formula, system, theory, remark, quadrupole coupling C_Q of ⁷¹Ga [MHz]
amorphous InGaZnO4 of low density (4.75 g/cm³), "Ga atom (bonded to 4 O; 3.52 Å from the defect) at an O vacancy (charge +2; the missing O was bonded to 1 In and 2 Ga; nearest metals Ga at 1.9 Å, Ga at 2.0 Å, In at 2.4 Å, Ga at 3.3 Å and Ga at 3.5 Å)", HSE06 on r2SCAN geometries, such values missed their lab check; a learned potential made the glass, -36.7